Calculated properties

Q: What does LAK on r2SCAN geometries give for an O atom (bonded to 1 Ga and 2 Zn; 2.55 Å from the defect) at interstitial H (charge -1; as H on metal; nearest metals In at 1.9 Å, Ga at 2.0 Å, Zn at 2.6 Å, Ga at 3.1 Å and Zn at 3.4 Å) in amorphous InGaZnO4 (remark: such values missed their lab check; a learned potential made the glass; usually not the lowest form at this charge)?
A: The ¹⁷O quadrupolar coupling constant C_Q is 2.51 MHz.

Task: estimate the DFT-r2SCAN result for an O atom (bonded to 1 In, 1 Ga and 2 Zn; 2.93 Å from the defect) at an O vacancy holding two H (charge 0; as two H on metals; the missing O was bonded to 1 In, 1 Ga and 2 Zn; nearest metals Ga at 1.9 Å, Zn at 2.1 Å, Zn at 2.1 Å, In at 2.4 Å and Zn at 3.3 Å) in a-InGaZnO (In:Ga:Zn = 2:1:3) (remark: such values missed their lab check; a learned potential made the glass).
Answer: ¹⁷O quadrupolar coupling constant C_Q 2.01 MHz and η (EFG) 0.47

Task: estimate the DFT-r2SCAN result for an O atom (bonded to 1 In, 1 Ga and 2 Zn; 2.98 Å from the defect) at interstitial H (charge -1; as H on metal; nearest metals In at 1.7 Å, In at 2.1 Å, Zn at 2.9 Å, Ga at 3.0 Å and In at 3.1 Å) in a-InGaZnO (In:Ga:Zn = 4:2:3) (remark: such values missed their lab check; a learned potential made the glass; usually not the lowest form at this charge).
Answer: ¹⁷O quadrupolar coupling constant C_Q -2.75 MHz and η (EFG) 0.41

Q: What does LAK on r2SCAN geometries give for an O atom (bonded to 1 In and 3 Zn; 2.89 Å from the defect) at interstitial H (charge +1; as a hydroxyl; nearest metals In at 2.6 Å, In at 2.7 Å, Zn at 2.7 Å, Zn at 2.8 Å and Zn at 3.0 Å) in amorphous In-Ga-Zn oxide (In:Ga:Zn = 2:1:2) (remark: such values missed their lab check; a learned potential made the glass)?
A: The ¹⁷O quadrupolar coupling constant C_Q is 1.34 MHz.

Q: What does LAK on r2SCAN geometries give for an O atom (bonded to 1 In and 3 Zn; 3.01 Å from the defect) at an O vacancy holding one H (charge +1; as H on metal; the missing O was bonded to 4 Zn; nearest metals Zn at 2.0 Å, Zn at 2.0 Å, Zn at 2.0 Å, Zn at 3.0 Å and Zn at 3.4 Å) in a-InGaZnO (In:Ga:Zn = 1:1:4) (remark: such values missed their lab check; a learned potential made the glass)?
A: The ¹⁷O quadrupolar coupling constant C_Q is 3.55 MHz.

Task: estimate the LAK on r2SCAN geometries result for an O atom (bonded to 3 In and 1 Zn; 3.68 Å from the defect) (the higher in coupling of 2 such) at interstitial H (charge -1; as a hydroxyl; nearest metals Zn at 2.3 Å, In at 2.4 Å, In at 2.7 Å, In at 2.8 Å and In at 3.0 Å) in amorphous In-Ga-Zn oxide (In:Ga:Zn = 3:1:2) (remark: such values missed their lab check; a learned potential made the glass; metals trap two of the electrons, and in HSE06 such forms are almost never as stable as charge +1; includes a lasting rearrangement of the glass).
Answer: ¹⁷O quadrupolar coupling constant C_Q 3.76 MHz

Q: What does HSE06 on r2SCAN geometries give for an O atom (bonded to 2 In and 2 Zn; 3.94 Å from the defect) at an O vacancy holding two H (charge +2; as one H on metal and a hydroxyl; the missing O was bonded to 3 In; nearest metals In at 1.9 Å, In at 2.1 Å, In at 2.3 Å, In at 3.1 Å and Ga at 3.3 Å) in amorphous In-Ga-Zn oxide (In:Ga:Zn = 2:1:1) (remark: such values missed their lab check; a learned potential made the glass)?
A: The ¹⁷O quadrupolar coupling constant C_Q is -2.28 MHz.

Q: What does LAK on r2SCAN geometries give for an O atom (bonded to 3 In and 1 Zn; 3.09 Å from the defect) at interstitial H (charge -1; as H on metal; nearest metals Zn at 1.6 Å, Ga at 1.9 Å, Zn at 2.3 Å, Ga at 2.8 Å and Ga at 3.0 Å) in amorphous In-Ga-Zn oxide (In:Ga:Zn = 2:3:1) (remark: such values missed their lab check; a learned potential made the glass; usually not the lowest form at this charge)?
A: The ¹⁷O quadrupolar coupling constant C_Q is -0.58 MHz.

Q: What does DFT-r2SCAN give for an O atom (bonded to 2 In and 2 Zn at 1.98 to 2.21 Å) in amorphous In-Ga-Zn oxide (In:Ga:Zn = 1:3:2) (defect-free, quenched sample 2) (remark: such values missed their lab check; a learned potential made the glass)?
A: The ¹⁷O quadrupolar coupling constant C_Q is 2.64 MHz and the η (EFG) is 0.84.

Q: What does HSE06 on r2SCAN geometries give for an O atom (bonded to 4 In; 3.65 Å from the defect) at interstitial H (charge -1; as a hydroxyl; nearest metals Zn at 2.7 Å, In at 2.8 Å, In at 2.8 Å, In at 2.8 Å and Zn at 2.9 Å) in a-InGaZnO (In:Ga:Zn = 5:1:3) (remark: such values missed their lab check; a learned potential made the glass; it may ionize in a larger cell; metals trap two of the electrons, and in HSE06 such forms are almost never as stable as charge +1; includes a lasting rearrangement of the glass)?
A: The ¹⁷O quadrupolar coupling constant C_Q is 2.23 MHz.

Q: What does LAK on r2SCAN geometries give for an O atom (bonded to 3 In and 1 Ga at 1.98 to 2.25 Å) in amorphous In-Ga-Zn oxide (In:Ga:Zn = 3:1:1) (defect-free, quenched sample 1) (remark: such values missed their lab check; a learned potential made the glass)?
A: The ¹⁷O quadrupolar coupling constant C_Q is 2.11 MHz.

Q: What does HSE06 on r2SCAN geometries give for an O atom (bonded to 1 In and 3 Zn; 3.29 Å from the defect) at interstitial H (charge +1; as a hydroxyl; nearest metals In at 2.5 Å, In at 2.6 Å, Zn at 2.7 Å, In at 2.8 Å and Zn at 2.8 Å) in a-InGaZnO (In:Ga:Zn = 1:1:2) (remark: such values missed their lab check; a learned potential made the glass)?
A: The ¹⁷O quadrupolar coupling constant C_Q is 4.28 MHz.

Task: estimate the LAK on r2SCAN geometries result for an O atom (bonded to 1 In and 2 Ga at 1.92 to 2.11 Å) in amorphous indium gallium oxide with an atomic In:Ga ratio of 3:1 (pristine structure from quench run 1) (remark: such values missed their lab check; a learned potential made the glass).
Answer: ¹⁷O quadrupolar coupling constant C_Q 3.78 MHz

Task: estimate the r2SCAN with semicore states result for an O atom (bonded to 1 In, 1 Ga and 1 Zn at 1.92 to 2.03 Å) in a-InGaZnO (In:Ga:Zn = 1:2:1) (pristine structure from quench run 3) (remark: such values missed their lab check; a learned potential made the glass).
Answer: ¹⁷O quadrupolar coupling constant C_Q 3.59 MHz

Q: What does HSE06 on r2SCAN geometries give for an O atom (bonded to 3 Ga; 3.20 Å from the defect) at an O vacancy (charge +2; the missing O was bonded to 2 Ga; nearest metals Ga at 2.4 Å, Ga at 2.7 Å, Ga at 3.0 Å, Ga at 3.3 Å and Ga at 3.5 Å) in Ga2O3 in the amorphous state (remark: such values missed their lab check; a learned potential made the glass)?
A: The ¹⁷O quadrupolar coupling constant C_Q is 4.67 MHz.

Task: estimate the LAK on r2SCAN geometries result for an O atom (bonded to 2 In and 1 Ga at 1.86 to 2.10 Å) in a-InGaZnO (In:Ga:Zn = 2:2:1) (pristine structure from quench run 6) (remark: such values missed their lab check; a learned potential made the glass).
Answer: ¹⁷O quadrupolar coupling constant C_Q 4.46 MHz